According to r2SCAN+rVV10, bare Rh(100) following iodine adsorption, 0.9 × 10¹⁴ cm⁻² I added (surface area of 1.15 nm² per cell) (remark: from a provisional projection; its electronic state is in doubt) has an initial mean ICOHP of intact Rh–Rh backbonds, surface Rh later bonded to 1 added I of -1.33 eV and an avg. ICOHP (Rh–Rh back bonds, intact), after modification, surface Rh bound to 1 added I of -1.24 eV.